Computed values

Crystal & Case & Theory & Remark & Result \\
\hline
a-In–Ga–Zn–O with cation ratio In:Ga:Zn = 3:2:1 & O atom (bonded to 3 In; 2.94 Å from the defect) at an O vacancy (charge +2; the missing O was bonded to 4 In; nearest metals In at 2.4 Å, In at 2.4 Å, In at 2.6 Å, In at 2.7 Å and Ga at 3.3 Å) & r²SCAN & such values missed their lab check; a learned potential made the glass; includes a lasting rearrangement of the glass & ¹⁷O NMR quadrupolar coupling parameter C_Q 5.51 MHz; electric field gradient asymmetry parameter 0.13 \\
XeF2 adsorbate on the clean (111) surface of aluminum & coverage 0.91 per nm², reacted: split into Xe (unbound) and 2 × F (on Al), 2 Xe-F bonds opened & r2SCAN+rVV10 & - & adsorbate-induced work function change 0.66 eV \\
CuCl(110) surface & reaction CuBr* → Cu vacancy + CuBr(g) at a top Cu atom (originally bonded to 3 Cl), 1.60 nm^2 surface supercell & ωB97M-V//r2SCAN+rVV10 & not checked against measurements; the whole slab distorted, so it may not be the real surface & E_des(etch product) 2.75 eV \\
zinc-blende GaP & O_P–H_i pair, charge +1, spin 1/2, about Cs symmetry, nucleus: Ga with 4 P at 2.36 Å, 3.74 Å from the atom with the most spin & PBEsol on HSE06 geometries & this charge is never the stable one & site spin magnetisation (Voronoi-cell integration) 0.019 electrons \\